LDA predicts that a neutral Te vacancy (next to 1 Mo and 2 Zr) in a sheet of ZrMo2Se4Te2 (27-atom cell) (remark: doubtful) has an E$_{vac}$ − E$_F$ of 5.05 eV.
HSE06 predicts that gallium incorporated on the zinc sublattice (site 4 of 4) in Cd$_3$Zn$_4$Te$_7$ [R3m, No. 160] (8.33% Ga substitution) (remark: doubtful: the k-mesh, or the interpolation on it, may be too coarse) has a computed maximum bandgap in the neighbourhood of the Fermi energy of 1.096 eV.
r²SCAN+rVV10 predicts that Si substituting for Ge (site 2 of 2) in Sn2Ge4Te7 [R-3m] (1 in 16) has a DOS within ~0.4 eV of E$_F$ of 0.405 states/eV per atom.
PBEsol predicts that the (110) surface of Mg$_4$Pd$_5$Au [P4/mmm, No. 123] (film 6.8 angstroms in thickness) has a DOS within ~0.2 eV of E$_F$ of 0.323 states/eV per atom.
PBEsol gives Rb3TeF [Pm-3m] a polycrystalline longitudinal sound velocity of 3.027 km s⁻¹, a polycrystalline shear wave velocity of 1.772 km s⁻¹ and a Θ$_D$ (elastic) of 182.8 K.
PBEsol predicts that Ti$_2$CN [P$\bar{1}$, No. 2] has a DOS within ~0.4 eV of E$_F$ of 0.311 states/eV per atom.
vdW-DF-C09 gives a neutral tellurium vacancy in Rb$_2$Li$_2$ZrTe$_4$ [C2, No. 5] (36-atom cell, μ$_i$ = μ$_i$(pure element)) (remark: doubtful: it includes the strain energy of another functional's geometry) a formation energy E$_f$ of 3.78 eV.
HSE06 gives the (110) surface of TiPt$_2$Cu [P4/mmm, No. 123] (film 4.6 angstroms in thickness) a DOS within ~0.2 eV of E$_F$ of 0.302 states/eV per atom.
r2SCAN gives the (100) surface of FePt2Ga [I4/mmm] (3.9 Å film) a magnetization M of 0.98 μB/atom.
HSE03 predicts that MnRhNiGa [F$\bar{4}$3m, No. 216] has a DOS within ~0.2 eV of E$_F$ of 0.198 states/eV per atom, a spin polarization around the Fermi energy of 55.46 % and a largest local magnetic moment (spin contribution) of 4.079 μ_B.
HSE06+D3(BJ) gives a 2D form of GdTe$_3$ [Cmcm, No. 63] (number of layers: 2) a computed VBM–CBM gap of 0.00 eV.
SOGGA11 gives a neutral tin vacancy (site 2 of 2) in Ca$_9$Sn$_3$O$_2$ [P$\bar{3}$m1, No. 164] (supercell of 28 atoms) a total spin moment m$_s$ of the cell of 1.999 μ_B and a largest local magnetic moment (spin contribution) of 0.080 μ_B.
LDA predicts that Ni$_3$Cu [P4/mmm, No. 123] has a DOS within ~0.4 eV of E$_F$ of 1.347 states/eV per atom, a spin polarization around the Fermi energy of -50.08 % and a largest local magnetic moment (spin contribution) of 0.566 μ_B.
HSE06 predicts that selenium incorporated on the oxygen sublattice (site 5 of 6) in Bi$_2$Ti$_4$O$_{11}$ [P$\bar{1}$, No. 2] (1 out of 22) (remark: doubtful: the cells may differ in a second way, such as a distortion that only some of them made, so their differences needn't come from the stated change) has a computed maximum bandgap in the neighbourhood of the Fermi energy of 3.297 eV and a computed HOMO-LUMO energy gap ΔE$_{HL}$ of 3.297 eV. In the lab, undoped Bi2Ti4O11 (monoclinic, C2/c) shows an optical gap of 3.24 eV (powder, UV-Vis diffuse reflectance).
r²SCAN+SOC predicts that the (100) surface of SrMg2PtGe [I4mm] (8.8 Å film) has a computed VBM–CBM gap of 0.00 eV.
SOGGA predicts that Sc$_6$Sn$_2$Si [P$\bar{6}$2m, No. 189] has a DOS within ~0.2 eV of E$_F$ of 1.460 states/eV per atom.
r2SCAN predicts that a neutral bismuth vacancy in Ti$_4$C$_3$Bi [R$\bar{3}$m, No. 166] (32-atom cell, μ$_i$ = μ$_i$(pure element)) has a formation energy E$_f$ of -0.15 eV.
r²SCAN+SOC gives a neutral germanium antisite on the tin site (site 4 of 5) in Sn$_5$Ge$_2$Si$_5$ [P3m1, No. 156] (supercell of 36 atoms) a DOS within ~0.4 eV of E$_F$ of 0.067 states/eV per atom.
HSE06 gives the (100) surface of VO$_2$ [I4/m, No. 87] (film 15.0 angstroms in thickness) (remark: doubtful) an electron affinity of 6.20 eV.
HSE06+D3(BJ) gives a neutral fluorine interstitial in Bi$_2$Sb$_2$Se$_3$Te$_3$ [C2/m, No. 12] (30-atom cell, μ$_i$ = μ$_i$(pure element)) (remark: doubtful: it includes the strain energy of another functional's geometry) a formation energy E$_f$ of -1.93 eV.
r2SCAN predicts that a neutral Rh-on-Co antisite (next to 8 Co and 4 Pt) in RhCo5Pt2 [I4/mmm] (32-atom cell) has a DOS within ~0.4 eV of E$_F$ of 0.865 states/eV per atom, a spin polarization around the Fermi energy of -65.59 %, a total spin moment m$_s$ of the cell of 46.89 μ_B and a largest local magnetic moment (spin contribution) of 2.182 μ_B.
HSE06+D3(BJ) gives a neutral Hf vacancy (site 2 of 2) in Hf3TaSe8 [P-3m1] (36-atom cell) a DOS within ~0.4 eV of E$_F$ of 0.352 states/eV per atom.
r2SCAN predicts that Ag substituting for Pt in Pt2B [P63/mmc] (1 in 16) has a lattice parameter along the a axis of 2.949 Å, a c lattice constant of 10.30 Å, a mean dopant-site bond length (CN = 3) of 2.447 Å and a relative variation of the volume per atom of 1.078 %.
r²SCAN+SOC gives HfCu$_4$Al [F$\bar{4}$3m, No. 216] a DOS within ~0.4 eV of E$_F$ of 0.418 states/eV per atom.
WC predicts that sodium incorporated on the strontium sublattice (13-fold site) in Ba$_5$Sr$_5$Mg$_2$ [C2/m, No. 12] (1 out of 15) has a DOS within ~0.4 eV of E$_F$ of 1.208 states/eV per atom.
HSE06 gives the (010) surface of Cs2K2OsO4 [C2/m] (12.8 Å film) a mean nearest-neighbour distance of 2.250 Å, a slab thickness between the outermost nuclei of 11.96 Å and a shortest interatomic contact of 1.828 Å.
r2SCAN predicts that Hf substituting for Sc (site 2 of 5) in Sc2Te3 [P-1] (1 in 16) has a computed maximum bandgap in the neighbourhood of the Fermi energy of 0.445 eV and a computed HOMO-LUMO energy gap ΔE$_{HL}$ of 0.000 eV.
r2SCAN gives the (100) surface of Ruddlesden–Popper NaLaTiO$_4$ (film 3.7 angstroms in thickness) a computed VBM–CBM gap of 4.03 eV.
PBEsol gives a neutral O interstitial in HfRh2Cu [P4/mmm] (32-atom cell) a DOS within ~0.4 eV of E$_F$ of 0.741 states/eV per atom.
PBEsol predicts that Au substituting for Pd in PdAl [P213] (1 in 16) (remark: doubtful) has an energy of substitution of 0.67 eV.
vdW-DF3-opt1 predicts that iodine incorporated on the tellurium sublattice (site 1 of 3) in ZrTe$_3$ [P2$_1$/m, No. 11] (1 out of 24) has an energy of substitution of -0.46 eV.
Hartree-Fock predicts that Sc$_2$CdSe$_4$ [I4$_1$/amd, No. 141] has a computed maximum bandgap in the neighbourhood of the Fermi energy of 7.716 eV and a computed HOMO-LUMO energy gap ΔE$_{HL}$ of 7.716 eV.